Relaxed structures from a DFT study of a free-standing 1.3 nm thick (110) film of Al3Sc (Pm-3m); 9 atomic layers, both faces Al-terminated, with 4.2 O atoms/nm² adsorbed in an ordered layer on the top face

They can include metastable forms, forms that only their symmetry keeps from distorting, and reference structures, such as a clean host or a free molecule. Many lattices were held, and may come from another functional.

A film (14 Al, 1 O and 4 Sc atoms), relaxed in PBEsol:
19
Lattice="4.0866 0 0 0 5.7793 0 0 0 26.6" pbc="T T F"
Al 1.959 1.414 7.612
Al 1.959 4.374 7.612
Al 4.001 0.004 8.778
Sc 3.999 2.894 9.007
Al 1.954 1.437 10.409
Al 1.954 4.351 10.409
Al 3.994 2.895 11.845
Sc 3.998 0.005 11.857
Al 1.956 1.452 13.3
Al 1.956 4.337 13.3
Al 4.014 0.005 14.737
Sc 4.001 2.895 14.744
Al 1.963 1.471 16.186
Al 1.963 4.319 16.186
Sc 4.007 0.005 17.521
Al 0.078 2.895 17.967
Al 2.095 1.35 19.01
Al 2.095 4.439 19.01
O 1.338 2.894 19.52

A film (14 Al, 1 O and 4 Sc atoms), relaxed in PBEsol:
19
Lattice="4.0866 0 0 0 5.7793 0 0 0 26.6" pbc="T T F"
Al 2.041 1.381 7.627
Al 2.042 4.347 7.632
Al 4.085 5.751 8.802
Sc 4.084 2.859 9.026
Al 2.04 1.392 10.425
Al 2.04 4.305 10.431
Al 4.083 2.837 11.86
Sc 4.083 5.728 11.88
Al 2.038 1.382 13.322
Al 2.038 4.275 13.321
Sc 4.08 2.818 14.755
Al 4.081 5.708 14.766
Al 2.036 1.42 16.195
Al 2.037 4.265 16.219
Sc 4.079 0.006 17.621
Al 4.079 2.984 17.755
O 4.077 1.585 18.999
Al 2.035 4.309 19.01
Al 2.036 1.498 19.123

A film (14 Al, 1 O and 4 Sc atoms), relaxed in PBEsol:
19
Lattice="4.0866 0 0 0 5.7793 0 0 0 26.6" pbc="T T F"
Al 1.966 1.402 7.605
Al 1.966 4.39 7.605
Al 4.008 0.007 8.789
Sc 4.007 2.896 8.997
Al 1.962 1.434 10.405
Al 1.962 4.359 10.405
Al 4.003 2.896 11.834
Sc 4.004 0.007 11.873
Al 1.96 1.449 13.305
Al 1.96 4.343 13.305
Sc 3.998 2.896 14.715
Al 4.007 0.007 14.77
Al 1.968 1.459 16.216
Al 1.968 4.334 16.216
Sc 4.08 0.007 17.663
Al 4.017 2.896 17.722
Al 1.937 1.61 19.04
Al 1.937 4.183 19.04
O 1.319 0.007 19.504

A film (14 Al, 1 O and 4 Sc atoms), relaxed in r2SCAN:
19
Lattice="4.0866 0 0 0 5.7793 0 0 0 26.6" pbc="T T F"
Al 1.963 1.39 7.584
Al 1.963 4.403 7.584
Al 4.006 0.007 8.764
Sc 4.004 2.896 8.974
Al 1.961 1.43 10.387
Al 1.961 4.362 10.387
Al 4.001 2.896 11.824
Sc 4.002 0.007 11.87
Al 1.956 1.449 13.304
Al 1.956 4.344 13.304
Sc 3.993 2.896 14.717
Al 4.001 0.007 14.781
Al 1.957 1.463 16.228
Al 1.957 4.33 16.228
Sc 4.056 0.007 17.698
Al 3.985 2.896 17.742
Al 1.909 1.641 19.051
Al 1.909 4.152 19.051
O 1.487 0.007 19.528

A film (14 Al, 1 O and 4 Sc atoms), relaxed in PBEsol:
19
Lattice="4.0866 0 0 0 5.7793 0 0 0 26.6" pbc="T T F"
Al 2.038 1.338 7.641
Al 2.038 4.294 7.641
Al 4.081 5.706 8.801
Sc 4.081 2.816 9.036
Al 2.038 1.356 10.436
Al 2.038 4.276 10.436
Al 4.081 2.816 11.869
Sc 4.081 5.706 11.888
Al 2.038 1.37 13.335
Al 2.038 4.262 13.335
Sc 4.081 2.816 14.75
Al 4.081 5.706 14.784
Al 2.038 1.398 16.246
Al 2.038 4.234 16.246
Sc 4.081 5.706 17.619
Al 4.081 2.816 17.725
Al 2.038 1.345 19.169
Al 2.038 4.287 19.169
O 2.038 2.816 20.09

A film (14 Al, 1 O and 4 Sc atoms), relaxed in r2SCAN:
19
Lattice="4.0866 0 0 0 5.7793 0 0 0 26.6" pbc="T T F"
Al 2.038 1.317 7.611
Al 2.038 4.315 7.611
Al 4.081 5.706 8.777
Sc 4.081 2.816 9.009
Al 2.038 1.355 10.418
Al 2.038 4.277 10.418
Al 4.081 2.816 11.858
Sc 4.081 5.706 11.887
Al 2.038 1.368 13.334
Al 2.038 4.264 13.334
Sc 4.081 2.816 14.753
Al 4.081 5.706 14.794
Al 2.038 1.397 16.257
Al 2.038 4.235 16.257
Sc 4.081 5.706 17.643
Al 4.081 2.816 17.725
Al 2.038 1.349 19.208
Al 2.038 4.283 19.208
O 2.038 2.816 20.115
